Computed values

At the r²SCAN level, the (100) surface of Ba6Mg2In (Fmmm) (9.1 Å film) shows an average distance from each atom to its closest neighbor of 3.611 Å, a vertical distance between the film's topmost and bottommost nuclei of 6.187 Å and a shortest nearest-neighbor distance of 3.526 Å.